{"formula": "amorphous Si3N4 terminated with 4.3 F and 4.3 NH per nm²", "case": "Cl atom (bonded to Zr; one of 4 alike) of intact adsorbed ZrCl4, θ = 0.86 nm⁻²", "xc": "r²SCAN on r²SCAN+rVV10 geometries", "remark": "one small patch, and a learned potential made the glass; the surface is metastable, as it has a lower form", "Bader charge of Cl (ground state) [e]": -0.62, "Bader charge of Cl (with the core hole, counting its charge) [e]": 0.08, "adsorbate's gain of Bader electrons with the core hole (which overstates the charge transfer)": 0.09, "range of the initial-state Cl 2p3/2 shifts over the like atoms (highest less lowest) [eV]": 0.50}
{"formula": "Bi single atom on pristine 1T-phase ZrS2 monolayer, free-standing", "case": "at the preferred binding site", "xc": "r²SCAN+rVV10", "distance from the sheet's mid-plane [Å]": 3.96, "Bader charge of Bi [e]": 0.57, "shortest Bi-S distance [Å]": 2.53}
{"formula": "CHC(O)CC(O)O/Ir(100)", "xc": "optB88-vdW//rev-vdW-DF2", "remark": "the same calculation in rev-vdW-DF2 missed its lab check", "formation energy (against CH4(g), H2O(g) and H2(g)) [eV]": 4.70}
{"formula": "theta-Al2O3", "sg": "C2/m", "case": "N on O's site next to a vacancy of Al, charge -1, spin 1/2, on the Al site with 4 O at a mean 1.77 Å and the O site with 3 Al at a mean 1.79 Å, about C1 symmetry, nucleus: Al with 5 O at 1.79 to 2.06 Å, part of the defect, 4.82 Å from the atom with the most spin", "xc": "HSE", "remark": "this charge is never the stable one", "quadrupole coupling eQVzz/h of ²⁷Al [MHz]": -13.5, "field-gradient asymmetry η": 0.66, "net spin on the atom (in its Voronoi cell) [electrons]": 0.000}
{"formula": "wurtzite GaN", "sg": "P63mc", "case": "Sc on Ga's site next to interstitial F, net spin 0 μB at charge +1 and 1 μB at charge 0", "xc": "r²SCAN", "remark": "the same atoms are lower as another defect; one charge is never the lowest (negative U); one vibration describes it poorly; one charge would lose its carrier to a band; such barriers missed their lab check, and real ones can be far lower", "classical capture barrier from the configuration-coordinate curves (hole capture at charge 0) [eV]": 0.68}
{"formula": "Ru(0001), with a quarter layer of O in hcp hollows (2×2)", "case": "band of the antisymmetric Ti-N stretch of N bonded to two C and Ti (mixed with the rock of CH3 bonded to N; one mode per cell) at the reacting site after the step Ti(NMe2)4 → Ti(NMe2)3* + NMe2*, cell area 1.0 nm²", "xc": "GGA-PBEsol", "remark": "the product may have lower forms", "mean length of the stretching bonds [Å]": 1.949}
{"formula": "a shorted capacitor of tetragonal (P4mm) PbZr0.5Ti0.5O3 (001) between TiC(001) electrodes", "case": "16 cation planes thick, ending in (Zr,Ti)O2 below and PbO above, ordered alloy, rock-salt TiC strained to fit the film, abrupt single-domain model, polarized away from the top interface", "xc": "r²SCAN+rVV10", "remark": "not checked against measurements", "mean out-of-plane polar cation-anion offset in the bulk [Å]": 0.42}
{"formula": "atomic Cl adsorbed on Al/Ni-terminated NiAl(110) precovered with 22.4 Ni per nm²", "case": "0.94 nm² cell", "xc": "optB88-vdW//rev-vdW-DF2", "remark": "the same calculation in rev-vdW-DF2 missed its lab check on clean surfaces; the surface itself rearranges; the layer rearranges into a lower form than its reference", "adsorption energy (negative if bound) [eV]": -3.91, "change in adsorption energy from the clean surface (positive if weaker) [eV]": -0.62}
{"formula": "periclase (magnesia)", "case": "copper replacing magnesium, spin magnetic moments of 1 and 0 μB in charge states 0 and -1, respectively", "xc": "HSE", "remark": "such energies were too low in their lab check", "vertical emission energy if radiative (electron capture at charge 0) [eV]": 1.31, "vertical photoionization energy (electron release from charge -1) [eV]": 4.12, "vertical emission energy if radiative (hole capture at charge -1) [eV]": 2.42, "vertical photoionization energy (hole release from charge 0) [eV]": 5.23}
{"formula": "a-Ga2O3", "case": "O atom (bonded to 3 Ga at 1.85 to 1.90 Å), non-defective cell, melt-quench realization 6", "xc": "HSE06 on r²SCAN geometries", "remark": "such values missed their lab check; a learned potential made the glass", "quadrupole coupling C_Q of ¹⁷O [MHz]": 5.54}
{"formula": "gallium(III) arsenide (GaAs)", "sg": "F-43m", "case": "Mn on Ga's site at the Ga core of the perfect 60° dislocation, Burgers vector 1/2⟨110⟩, line along ⟨110⟩, glide plane (111), core structure: glide set, with a 5/7 ring and a single period, one defect per 16.0 Å of line", "xc": "r²SCAN", "remark": "this method missed its lab check in Si; includes the potential of a charged line, which depends on the cell", "binding energy to the dislocation (positive if they attract, Fermi level 0.16 eV above the valence band) [eV]": 0.57, "binding energy to the dislocation (positive if they attract, Fermi level 0.72 eV above the valence band) [eV]": 0.57}
{"formula": "reactant-complex minimum on the gas-phase potential energy surface for the oxidative addition Ru(CO)3 + PH3 → RuH(PH2)(CO)3", "case": "singlet spin state", "xc": "PBE0-D3(BJ)//ωB97X-D3(BJ)", "remark": "not checked against measurements", "enthalpy at 298 K relative to the separated reactants [kJ/mol]": -163.2}
{"formula": "a free-standing (-111) film of 6 cation layers cut from monoclinic (P21/c) ZrO2", "case": "with 2 H2O taken up on each face, doped with 2 Al for Zr and 1 O vacancy per 44 Å² cell, dopants in the middle layers", "xc": "r²SCAN on r²SCAN+rVV10 geometries", "remark": "not checked against measurements; sensitive to the arrangement of H", "magnitude of the change on doping in the vacuum-level step [eV]": 0.01}
{"formula": "otherwise saturated H/Si(001)-(2×1) surface", "case": "reaction PCl3(g) → PCl2* + Cl* (dissociative adsorption) at the two atoms of one dimer (bare Si and bare Si), 2.36 nm² supercell", "xc": "HSE06-D3(BJ)//r²SCAN+rVV10", "remark": "not checked against measurements", "adsorption energy before reaction (negative if bound) [eV]": -1.18, "reaction energy (from the separated reactants to the product) [eV]": -3.38}
{"formula": "In-Ga-O in the amorphous phase (In:Ga at. ratio 2:1)", "case": "Ga atom (bonded to 5 O; 3.88 Å from the defect) at an O vacancy (charge +2; the missing O was bonded to 4 In; nearest metals In at 2.2 Å, In at 2.4 Å, In at 2.6 Å, In at 2.7 Å and In at 3.5 Å)", "xc": "r²SCAN", "remark": "not checked against measurements; a learned potential made the glass; without the cell's charged background, about 0.2 eV higher per unit of positive charge; with the core hole its sign may differ", "initial-state Ga 1s binding-energy shift (relative to its element's mean in the defect-free film) [eV]": -0.37, "initial-state Ga 1s binding-energy shift (relative to the same atom without the defect) [eV]": 0.18}
{"formula": "bare W(110)", "case": "C atom (bonded to 3 F and C) of intact adsorbed CF3COOH, coverage 0.88 per nm²", "xc": "PBEsol ΔSCF on r²SCAN+rVV10 geometries", "remark": "its lab check passed, but had no case like this", "core-level C 1s binding energy (from the Fermi level, calibrated to one measured line) [eV]": 291.52}
{"formula": "Cu3Al", "sg": "Pmmn", "case": "free-standing 0.63 nm thick (100) film, 3-layer slab (a shorter than b), T = 300 K, transport along [001]", "xc": "r²SCAN", "remark": "not checked against measurements", "ballistic conductance per width [G₀/nm]": 8.21, "ballistic conductance per cross-sectional area [×10¹⁵ S/m²]": 1.01, "ratio to the bulk's ballistic conductance per area": 1.07, "ratio to the bulk's conductivity (at the same constant relaxation time)": 1.06}
{"formula": "bare Si0.5Ge0.5(001)-2×1", "case": "band of the umbrella of SiH3 bonded to Si (one mode per cell) at the reacting site after the step Si2H6(g) → Si2H5* + H* (at the two atoms of one dimer (bare Si and bare Si)), cell area 2.5 nm²", "xc": "r²SCAN+rVV10", "remark": "not checked against measurements; the product may have lower forms", "infrared intensity (per cell, field normal to the surface) [km/mol]": 0.5}
{"formula": "Si3Ge in the P-4m2 structure with 1.56% substitution of Ge by Ga (1.9×10²⁰ cm⁻³)", "case": "ordered alloy phase, periodic dopants in the neutral charge state, undoped r2SCAN lattice vectors, spin-orbit effects omitted", "xc": "TASK on r²SCAN geometries", "remark": "the same calculation in HSE06 missed its lab check", "calculated change in the band gap on doping (between the host-like band edges) [eV]": -0.029}
{"formula": "a-In2O3", "case": "O atom (bonded to 4 In; 3.38 Å from the defect) at an O vacancy (charge +2; the missing O was bonded to 3 In; nearest metals In at 2.2 Å, In at 2.4 Å, In at 2.6 Å, In at 3.0 Å and In at 3.4 Å)", "xc": "HSE06 on r²SCAN geometries", "remark": "such values missed their lab check; a learned potential made the glass", "quadrupole coupling C_Q of ¹⁷O [MHz]": 1.81}
{"formula": "indium(III) phosphide (InP)", "sg": "F-43m", "case": "ordered alloy with Y on 1 of 8 In sites, electrically neutral F-43m cell of In7YP8, tensile test along [111], fully relaxed apart from the imposed strain", "xc": "HSE06 on r²SCAN geometries", "remark": "on a coarse k-mesh that may miss the band edges", "band gap (from the highest filled to the lowest empty level, so zero if the guest adds carriers, at r2SCAN's highest stress) [eV]": 0.42}
{"formula": "silicon carbodiimide nitride (Si2CN4)", "sg": "Aea2", "case": "interstitial palladium atom", "xc": "r²SCAN with HSE06 band edges", "remark": "a lower state may be missing; such peaks were too low in GaN", "emission peak if radiative (electron capture at charge +1) [eV]": 2.17}
{"formula": "GeF3-OSi(OH)3 + HF2⁻ reaction in water (Ge–O bond breaking, Ge silicate cluster model)", "case": "3 additional explicit water molecules, 1 M etchant, associative mechanism", "xc": "r²SCAN-D4/SMD//B3LYP-D4", "remark": "this method missed its lab check; no saddle was found, so a constrained structure stands in for it", "Gibbs energy of the first transition state relative to the separated reactants (Ge-F forms and H transfer, 25 °C) [kJ/mol]": -3.0}
{"formula": "α-cristobalite SiO2(101) with 4.9 single silanols per nm²", "case": "N atom (in C6H18N3Zr; bonded to 2 C and Zr; one of 2 alike) of the adsorbed product of the step O-Zr(NEtMe)3* + NH3 → O-Zr(NH2)(NEtMe)2* + HNEtMe (earlier: Zr(NEtMe)4 binds at O-H and loses NEtMe as HNEtMe), coverage 0.61 per nm²", "xc": "PBEsol ΔSCF on r²SCAN+rVV10 geometries", "remark": "its lab check passed, but had no case like this; the product may have lower forms", "core-level N 1s binding energy (from the vacuum level of the adsorbate-free surface, calibrated to one measured line) [eV]": 403.04}
{"formula": "amorphous SiO2 on amorphous InGaZnO4", "case": "Ga atom (bonded to 4 O at 1.80 to 1.92 Å; 4.8 Å from the defect's centre; 3.7 Å into the amorphous InGaZnO4 from the interface) at an O vacancy with added N (charge +5; 0.5 Å into the amorphous InGaZnO4 from the interface) in a stack", "xc": "r²SCAN ΔSCF on HSE06 geometries", "remark": "atoms' shifts narrowly missed their lab check; one small model of the interface; includes a wider rearrangement of the stack; an unsure alignment; atoms move off their sites; the passivant doesn't stay bonded at the defect", "core-level Ga 2p binding-energy shift (relative to the mean line inside the amorphous InGaZnO4 without the defect) [eV]": 0.37}
{"formula": "ScAl", "sg": "Pm-3m", "case": "Cu migration by the vacancy mechanism, on Sc's site, paired with a vacancy of Sc, rich limits set by the pure elements or spontaneous vacancies, ignoring other compounds", "xc": "optB86b-vdW on r²SCAN geometries", "remark": "the same calculation in r2SCAN missed its lab check; the whole cell distorts, so it may depend on the cell's size; may not be converged with the cell's size; an upper bound; diffusion in real samples may be far faster", "activation energy of diffusion with equilibrium vacancies (Sc-rich) [eV]": 2.65, "activation energy of diffusion with equilibrium vacancies (Al-rich) [eV]": 1.70}
{"formula": "fluorinated monoclinic HfO2(-111) with a surface F density of 18.3 × 10¹⁴ cm⁻²", "case": "C atom (bonded to 3 H and O) of intact adsorbed SiMe3(OMe), θ = 0.76 nm⁻²", "xc": "PBEsol ΔSCF on r²SCAN+rVV10 geometries", "remark": "not checked against measurements; the surface is metastable, as it has a lower form; a bond of the surface opens", "core-level C 1s binding-energy shift (relative to C bonded to 3 H and O in gaseous SiMe3(OMe)) [eV]": 1.22}
{"formula": "In-Ga-O in the amorphous phase (In:Ga at. ratio 1:5)", "case": "O atom (bonded to 1 In and 2 Ga; 3.66 Å from the defect) at an O vacancy (charge 0; the missing O was bonded to 1 In and 2 Ga; nearest metals Ga at 1.6 Å, Ga at 2.1 Å, In at 2.2 Å, Ga at 3.0 Å and Ga at 3.3 Å)", "xc": "r²SCAN", "remark": "not checked against measurements; a learned potential made the glass; with the core hole its sign may differ", "initial-state O 1s binding-energy shift (relative to its element's mean in the defect-free film) [eV]": 0.15, "initial-state O 1s binding-energy shift (relative to the same atom without the defect) [eV]": -0.22}
{"formula": "O migration toward the Sc-terminated (010) face of ScSi from below", "case": "c shortest, b longest, most weakly held atom of an adsorbed O layer, 5.2 atoms per nm² (3 per cell), remainder left on the surface, deeper minimum (2.15–4.3 Å) to shallower minimum (≤ 2.15 Å), both lowest-energy sites", "xc": "RPBE + harmonic transition-state theory on rescaled rev-vdW-DF2 geometries and vibrations", "remark": "not checked against measurements; metastable, as a structure with a displaced host atom lies lower; rough, as the saddle is mainly a motion of other atoms; the saddle leads to a state with a displaced host atom", "log10 of the rate constant in s⁻¹ (200 °C)": 6.3, "log10 of the rate constant in s⁻¹ (300 °C)": 7.5, "log10 of the rate constant in s⁻¹ (400 °C)": 8.3}
{"formula": "titanium (Ti)", "sg": "P6_3/mmc", "case": "free-standing 0.93 nm thick (0001) film, 4-atomic-layer film with current flowing along [11-20] at 300 K", "xc": "RPBE on rescaled r²SCAN geometries", "remark": "not checked against measurements; the relaxation wasn't fully converged; functionals differ widely on its moments", "ballistic conductance per width [G₀/nm]": 9.53, "ballistic conductance per cross-sectional area [×10¹⁵ S/m²]": 0.788, "ratio to the bulk's ballistic conductance per area": 1.27, "ratio to the bulk's conductivity (at the same constant relaxation time)": 0.960, "share of the ballistic conductance in the majority spin channel [%]": 49}
{"formula": "H interstitial in amorphous SnO2", "case": "156-atom model no. 6", "xc": "HSE06 + transition-state theory with r²SCAN prefactors", "remark": "a learned potential made the glass; the activation energy is too high, to judge by measurements on In-Ga-Zn oxides", "log10 of the defect's diffusivity in cm²/s (charge +1, at 100 °C)": -19.5, "log10 of the defect's diffusivity in cm²/s (charge +1, at 200 °C)": -15.7, "log10 of the defect's diffusivity in cm²/s (charge +1, at 300 °C)": -13.3, "log10 of the defect's diffusivity in cm²/s (charge +1, at 400 °C)": -11.6}
{"formula": "gaseous As(iPr)3", "case": "name: triisopropylarsine", "xc": "binary-encounter-Bethe (BEB) theory on G0W0 levels//ωB97X-D3(BJ)", "remark": "not checked against measurements", "electron energy at the peak of the ionization cross section [eV]": 68}